HSE06, as a correction to r2SCAN+rVV10 run on wurtzite-kesterite Cu2ZnSnS4, (010) slab finished: ionisation energy calculated with HSE06 = 5.76 eV, hybrid-functional (HSE06) electron affinity at the most stable facet = 4.39 eV [measured: Cu2ZnSnS4 (I-4): ionisation energy = 5.28 eV (single crystal, XPS)]
HSE06, as a correction to r2SCAN+rVV10 run on FeGa2F9 [P-3c1], (01-12) slab (remark: edges about 0.4 eV higher on a face of like energy) finished: ionisation energy calculated with HSE06 = 12.28 eV, hybrid-functional (HSE06) electron affinity at the most stable facet = 6.85 eV
HSE06, as a correction to r2SCAN+rVV10 run on Tl2CdSnTe4 [I-42m], (110) surface, atoms: as cut finished: ionisation energy calculated with HSE06 = 3.58 eV, HSE06 electron affinity = 3.14 eV
HSE06, as a correction to r2SCAN+rVV10 run on Rb2CdSnTe4 [I-42m], (110) slab (remark: about 2.1 eV more on a face of like energy) finished: ionisation energy calculated with HSE06 = 3.57 eV, HSE06 electron affinity = 2.09 eV
HSE06, as a correction to r2SCAN+rVV10 run on Y3CoO6 [R-3], (21-34) slab, against: CdTe (remark: about 0.6 eV more on a face of like energy) finished: ionisation energy calculated with HSE06 = 5.97 eV, HSE06 electron affinity = 1.44 eV
HSE06, as a correction to r2SCAN+rVV10 run on double perovskite Sr2CuTeO6, (001) slab, against: InP finished: ionisation energy calculated with HSE06 = 4.59 eV, HSE06 electron affinity = 1.47 eV
HSE06, as a correction to r2SCAN+rVV10 run on elpasolite Cs2NaYCl6, (111) slab (remark: about 1.4 eV more on a face of like energy) finished: ionisation energy calculated with HSE06 = 6.87 eV, HSE06 electron affinity = 0.37 eV
HSE06, as a correction to r2SCAN+rVV10 run on BaZn2Si2O7 [Cmcm], (110) slab (remark: about 1.4 eV less on a face of like energy) finished: ionisation energy calculated with HSE06 = 7.97 eV, hybrid-functional (HSE06) electron affinity at the most stable facet = 2.67 eV
HSE06, as a correction to r2SCAN+rVV10 run on Hg2CdSe2S [Cmc2_1], (100) slab finished: ionisation energy calculated with HSE06 = 5.95 eV, hybrid-functional (HSE06) electron affinity at the most stable facet = 5.28 eV
HSE06, as a correction to r2SCAN+rVV10 run on wurtzite-derived orthorhombic ZnSnN2 [Pna2_1], (010) slab finished: ionisation energy calculated with HSE06 = 6.10 eV, HSE06 electron affinity = 4.74 eV
HSE06, as a correction to r2SCAN+rVV10 run on LaAsTe [Pnma], (101) slab finished: ionisation energy calculated with HSE06 = 4.15 eV, HSE06 electron affinity = 3.71 eV
HSE06, as a correction to r2SCAN+rVV10 run on Cu2Ga2Te3Se [C2], (11-1) surface finished: ionisation energy calculated with HSE06 = 5.25 eV, hybrid-functional (HSE06) electron affinity at the most stable facet = 3.92 eV
HSE06, as a correction to r2SCAN+rVV10 run on RbPrCdTe3 [Cmcm], (010) slab (remark: 4f levels left out) finished: ionisation energy calculated with HSE06 = 3.78 eV, hybrid-functional (HSE06) electron affinity at the most stable facet = 1.68 eV
HSE06, as a correction to r2SCAN+rVV10 run on MgZn4Te5 [I-4], (312) surface finished: ionisation energy calculated with HSE06 = 5.78 eV, HSE06 electron affinity = 3.28 eV
HSE06, as a correction to r2SCAN+rVV10 run on Ba3OsN3 [P6_3/m], (0001) slab finished: ionisation energy calculated with HSE06 = 2.57 eV, HSE06 electron affinity = 2.08 eV
HSE06, as a correction to r2SCAN+rVV10 run on Cu2ZnSiSeS3 [Cm], (110) surface, against: water (remark: from the mean of two faces 0.3 eV apart) finished: ionisation energy calculated with HSE06 = 5.70 eV, HSE06 electron affinity = 3.38 eV
HSE06, as a correction to r2SCAN+rVV10 run on Ag2SnTe2S [Cmc2_1], (100) slab finished: ionisation energy calculated with HSE06 = 5.21 eV, hybrid-functional (HSE06) electron affinity at the most stable facet = 4.50 eV
HSE06, as a correction to r2SCAN+rVV10 run on BaMnF5 [P2_12_12_1], (110) slab (remark: about 1.3 eV less on a face of like energy) finished: ionisation energy calculated with HSE06 = 7.93 eV, hybrid-functional (HSE06) electron affinity at the most stable facet = 4.18 eV
HSE06, as a correction to r2SCAN+rVV10 run on CdGeO3 ilmenite [R-3], (01-12) surface, against: water finished: ionisation energy calculated with HSE06 = 7.70 eV, HSE06 electron affinity = 4.27 eV
HSE06, as a correction to r2SCAN+rVV10 run on MgHgTe2 [R3m], (11-20) slab finished: ionisation energy calculated with HSE06 = 5.55 eV, hybrid-functional (HSE06) electron affinity at the most stable facet = 4.40 eV
HSE06, as a correction to r2SCAN+rVV10 run on Mg2CdSe3 [Cc], (010) surface, atoms: as cut, against: GaAs finished: ionisation energy calculated with HSE06 = 5.77 eV, HSE06 electron affinity = 2.87 eV
HSE06, as a correction to r2SCAN run on BeAl2SiN4 [Pc], (210) slab finished: ionisation energy calculated with HSE06 = 6.94 eV, HSE06 electron affinity = 0.52 eV
HSE06, as a correction to r2SCAN+rVV10 run on La2CoGaO6 [R-3], (11-20) slab finished: ionisation energy calculated with HSE06 = 7.26 eV, HSE06 electron affinity = 3.55 eV
HSE06, as a correction to r2SCAN+rVV10 run on CdAl4As4S [R3m], (11-20) slab finished: ionisation energy calculated with HSE06 = 5.77 eV, HSE06 electron affinity = 3.53 eV